DFT results

Crystal; Case; Functional; Remark; log10 of the reaction rate per free site (s⁻¹) from the gas at 1 Torr and 25 °C; log10 of the reaction rate per free site (s⁻¹) from the gas at 1 Torr and 250 °C; log10 of the reaction rate per free site (s⁻¹) from the gas at 1 Torr and 600 °C
F-decorated α-quartz SiO2(0001), 9.7 F per nm²; etch step (*O)2SiF2 + F(g) → (*O)SiF3 + *O• (F• breaking the Si-O back bond, from the Si side), 1.44 nm² cell; transition-state theory on HSE06-D3(BJ)//r²SCAN+rVV10 with a ωB97M-V cluster correction; "r2SCAN+rVV10 missed its lab check on barriers; semilocal DFT tends to lower or remove radicals' barriers"; -11.1; -4.7; -1.3